Simulation summary

We ran LDA on r-BN (strained +4.5% in shear between [1-100] and [11-20]) and found that its mean electron mass is 0.49 electron masses.
When Al5 As5 Ga1 Sb1 (Pmm2, orthorhombic) (strained +4.5% in shear between [100] and [010]) is calculated with rMS-RPBEl (remark: doubtful), the mean electron mass is 0.19 electron masses.
We ran PBEsol on BeMn3Te4 (P-4m2) (+2.25% uniaxial strain along [110]) and found that its mean electron mass is 4.62 electron masses.
We ran GLLB-SC on Al1 P1 Rb1 (C2/m, monoclinic) (uniaxial strain ε = -0.8% along [010]) and found that its mean electron mass is 0.54 electron masses.
When ordered Cd0.75Hg0.25S (Amm2, orthorhombic) is calculated with PBEsol, the mean electron mass is 0.09 electron masses.
When wolframite-type InVO4 (P2/c) is calculated with optB88-vdW, the mean electron mass is 2.42 electron masses.
We ran PBEsol+D3(BJ) on Be1 Mg1 Te4 Zn2 (P3m1, trigonal) and found that its mean electron mass is 0.13 electron masses.
We ran TASK on Cs1 F2 H1 (P6_3/mmc, hexagonal) and found that its mean electron mass is 0.62 electron masses.
When C14H14N4O4 (P-1, triclinic) is calculated with GAM (remark: doubtful), the mean electron mass is 4.60 electron masses.
We ran LDA on I1 N3 Pb1 (P2_1/m, monoclinic) and found that its mean electron mass is 1.40 electron masses.
When As2SO2 (C2) (+4.5% biaxial strain in the (001) plane, other dimensions held) is calculated with r2SCAN+D3(BJ), the mean electron mass is 0.91 electron masses.
We ran HSE06 on Cd5 S1 Se5 Zn1 (P3m1, trigonal) ((0001) biaxial strain, ε = -2%) and found that its mean electron mass is 0.13 electron masses.
We ran HSE06 on Au1 O2 Sc1 (R-3m, rhombohedral) and found that its mean electron mass is 0.37 electron masses.
When Al6 O12 Pb4 Te1 (I-43m, cubic) is calculated with mBJ, the mean electron mass is 1.13 electron masses.
When C2 Ca1 O6 Sn1 (R-3, rhombohedral) is calculated with r²SCAN, the mean electron mass is 1.16 electron masses.
We ran TASK on Xe (Fm-3m) (at 4 GPa) and found that its mean electron mass is 0.45 electron masses.